Computed values

Crystal & Case & Theory & Remark & log10 of the net turnover frequency in s⁻¹ at 150 °C, neglecting competing reactions & log10 of the net turnover frequency in s⁻¹ at 250 °C, neglecting competing reactions & log10 of the net turnover frequency in s⁻¹ at 350 °C, neglecting competing reactions \\
\hline
amorphous HfO2 with 6.7 OH per nm² & reaction Hf(NMe2)4 → HfC8H24N4(H)* (in which the surface's O-H bond parts, with what it took from the surface in brackets; Hf(NMe2)4 = tetrakis(dimethylamido)hafnium) at a full inhibitor layer of p-toluidine (bound by toluidine + OH* → C7H8N* + H2O; 4.2 per nm²), 1.19 nm² cell, gas at 10 Pa & transition-state theory on r2SCAN+rVV10 & not checked against measurements; a higher saddle may lie on the way; a product has no bond to the surface, and might desorb; one patch of a glass that a learned potential made; other bonds change too; the product can fall back, so it assumes a further step that takes 1 s; with estimated vibrations & -35.6 & -29.9 & -27.3 \\